First-principles data

When the reaction [C3H7O]* + HfCl4 → Cl* + [C3H7O]HfCl3 at a full inhibitor layer of isopropanol (bound by iPrOH + OH* → C3H7O* + H2O; 5.0 per nm²) on amorphous HfO2 with 6.7 OH per nm² (1.19 nm² cell, gas at 10 Pa) is calculated with transition-state theory on HSE06-D3(BJ)//r2SCAN+rVV10 (remark: not checked against measurements; from a constrained structure, not a true saddle; one patch of a glass that a learned potential made; other bonds change too; the top may be a constrained point on the way into the layer; with estimated vibrations), the log10 of the net rate per site in s⁻¹, ignoring competing reactions (150 °C) is -5.3, the log10 of the net rate per site in s⁻¹, ignoring competing reactions (250 °C) is -4.5 and the log10 of the net rate per site in s⁻¹, ignoring competing reactions (350 °C) is -3.9. We ran rev-vdW-DF2//r2SCAN+rVV10 on tricarbonyl(trimethylenemethane)ruthenium adsorbed on a full inhibitor layer of imidazole (bound by imidazole → C3H3N2* + ½ H2; 3.9 per nm²), less one molecule per cell, on pristine (100) surface of TiN (surface cell area 1.78 nm²) (remark: not checked against measurements) and found that its molecular adsorption energy (negative if bound) is -1.03 eV.